Task: estimate the r2SCAN result for the (31-1) surface of Mg3MoN4 (C2) (remark: may be polar).
Answer: surface energy per unit area 1.18 J/m²

Q: What does r2SCAN give for the (001) surface of ScTi2C2N (I4/mmm)?
A: The surface energy per unit area is 1.39 J/m².

Task: estimate the r2SCAN result for the (2 0 1) surface of CrZn$_{3}$Cs$_{4}$O$_{8}$ (#81) (no spin) (remark: perhaps lowered by a distortion).
Answer: surface energy per unit area 0.36 J/m²

Task: estimate the r2SCAN+rVV10 result for the (1 1 0) surface of InCa$_{3}$SbTe$_{3}$ (#221).
Answer: surface energy per unit area 0.63 J/m²

Task: estimate the r2SCAN result for the (31-42) surface of Cs$_{4}$CNBr$_{3}$ (#160).
Answer: surface energy per unit area 0.15 J/m²

Task: estimate the r2SCAN result for the (0 0 1) surface of Ge (#4).
Answer: surface energy per unit area 0.84 J/m²
Experimentally, Ge (Fd-3m) has a surface energy of 1.06 J/m² ({111} implied).

Q: What does r2SCAN give for the (100) surface of MgMn2Ga (I4/mmm)?
A: The surface energy per unit area is 1.21 J/m².

Task: estimate the r2SCAN result for the (32-51) surface of V3Tc3MnRu (R-3m).
Answer: surface energy per unit area 3.16 J/m²

Q: What does r2SCAN give for the (100) surface of Ba2ZrPoO6 (Fm-3m)?
A: The surface energy per unit area is 0.81 J/m².

Task: estimate the r2SCAN result for the (1 1 0) surface of W$_{7}$Ti (#229).
Answer: surface energy per unit area 3.37 J/m²

Task: estimate the r2SCAN+rVV10 result for the (0 0 1) surface of GaLiBr$_{4}$ (#14).
Answer: surface energy per unit area 0.13 J/m²

Task: estimate the r2SCAN+rVV10 result for the (2 1 0) surface of HgNaAs (#62).
Answer: surface energy per unit area 0.49 J/m²

Q: What does r2SCAN+U give for the (2 1 0) surface of Mn$_{4}$ZnO$_{5}$ (#82)?
A: The surface energy per unit area is 1.13 J/m².

Q: What does r2SCAN give for the (2 1 1) surface of ThBeN$_{2}$ (#122) (remark: perhaps lowered by a distortion)?
A: The surface energy per unit area is 0.33 J/m².

Task: estimate the r2SCAN+U result for the (1 0 -1) surface of AgNi$_{3}$Fe$_{2}$O$_{10}$B$_{2}$ (#14).
Answer: surface energy per unit area 1.10 J/m²

Q: What does r2SCAN give for the (11-20) surface of BiPt$_{3}$IrHfSc$_{3}$Sb$_{3}$ (#160)?
A: The surface energy per unit area is 1.62 J/m².

Task: estimate the r2SCAN result for the (10-10) surface of hexagonal Pd$_{2}$Si.
Answer: surface energy per unit area 1.54 J/m²

Q: What does r2SCAN give for the (5 1 0) surface of PdCu$_{4}$O$_{5}$ (#15)?
A: The surface energy per unit area is 1.05 J/m².

Q: What does r2SCAN give for the (110) surface of MgIn (I41/a)?
A: The surface energy per unit area is 0.51 J/m².

Task: estimate the r2SCAN+U result for the (1 1 4) surface of CrNi$_{2}$O$_{5}$ (#141) (remark: may be polar).
Answer: surface energy per unit area 0.96 J/m²

Task: estimate the r2SCAN result for the (10-13) surface of Pd2PtCuHg2 (P3m1).
Answer: surface energy per unit area 1.05 J/m²

Q: What does r2SCAN give for the (2-1-13) surface of Ti6Mo2Ge (R-3)?
A: The surface energy per unit area is 1.86 J/m².

Q: What does r2SCAN give for the (01-18) surface of Sc$_{2}$SeS (#160)?
A: The surface energy per unit area is 1.00 J/m².

Q: What does r2SCAN give for the (100) surface of V3O4 (I4132)?
A: The surface energy per unit area is 1.15 J/m².

Q: What does r2SCAN+rVV10 give for the (11-23) surface of HfLi$_{2}$TeO$_{6}$ (#146)?
A: The surface energy per unit area is 1.74 J/m².

Q: What does r2SCAN+U+rVV10 give for the (02-21) surface of MnRb$_{4}$Cl$_{6}$ (#167)?
A: The surface energy per unit area is 0.30 J/m².

Q: What does r2SCAN give for the (2 1 1) surface of ZnFe$_{4}$TiSi$_{2}$ (#123)?
A: The surface energy per unit area is 2.05 J/m².

Q: What does r2SCAN give for the (110) surface of MnFe2 (Fd-3m)?
A: The surface energy per unit area is 2.02 J/m².

Task: estimate the r2SCAN result for the (1 1 2) surface of K$_{3}$BAs$_{2}$ (#136).
Answer: surface energy per unit area 0.23 J/m²

Task: estimate the r2SCAN result for the (1 1 0) surface of Co$_{4}$Mn$_{2}$SiAs (#11).
Answer: surface energy per unit area 1.29 J/m²

Task: estimate the r2SCAN result for the (101) surface of LiCuP2N4 (I-4) (remark: may be polar).
Answer: surface energy per unit area 1.97 J/m²

Task: estimate the r2SCAN+rVV10 result for the (112) surface of AgMn2AlTe4 (I-42m) (remark: may be polar).
Answer: surface energy per unit area 0.57 J/m²